According to r2SCAN ΔSCF on r2SCAN+rVV10 geometries, an N atom (in C5H15N2O3Sn; bonded to 2 C and Sn; accepting an H bond from O; one of 2 alike) of the adsorbed product of the step O-SnMe(NMe2)2* + O3 → O-Sn(NMe2)2(OOOMe)* (earlier: SnMe(NMe2)3 binds at O-H and loses NMe2 as HNMe2) on (101) face of alpha-cristobalite SiO$_{2}$ carrying 4.9 hydroxyls per square nanometre as single silanols (coverage 0.61 per nm²) (remark: its lab check passed, but had no case like this; the product may have lower forms) has a N 1s core-level binding energy (CLBE, from the surface's pre-adsorption vacuum level, aligned to one measured peak) of 404.56 eV.
According to PBEsol ΔSCF on r2SCAN+rVV10 geometries, an O atom (in C9H21O3Ti; bonded to C and Ti, and to Hf of the surface) of the adsorbed product of the step O-H* + Ti(OiPr)4 → O-Ti(OiPr)3* + iPrOH on hydroxylated m-HfO$_{2}$(-111) with 2.3 terminal OH, 2.3 bridging OH and 2.3 H$_{2}$O per nm² (coverage 0.76 per nm²) (remark: its lab check passed, but had no case like this; the product may have lower forms) has an O 1s core-level binding energy (CLBE, from the surface's pre-adsorption vacuum level, aligned to one measured peak) of 535.95 eV and a ΔE$_{B}$(O 1s) relative to the substrate line of 1.07 eV.